First-principles data

formula & case & theory & remark & result \\
\hline
crystalline Ag$_{3}$Nb–Al$_{2}$O$_{3}$ interface, with 4.5 interfacial O atoms per nm² & - & DFT-r2SCAN & a learned potential made the glass; this method failed its lab check & effective work function 4.937 eV \\
hydrogen interstitial at the interface between CoSi$_{2}$(001) and Si(001), sevenfold structure & areal density 1.69 × 10¹⁴ cm⁻² & DFT-r2SCAN & the contact is strongly strained; an idealized interface; this method failed its lab check & energy relative to the main interface site (as an interstitial, in the interior of Si) 1.91 eV; energy relative to the main interface site (as an interstitial, in the interface) 0.00 eV; energy relative to the main interface site (as an interstitial, in the interior of CoSi2) 0.99 eV \\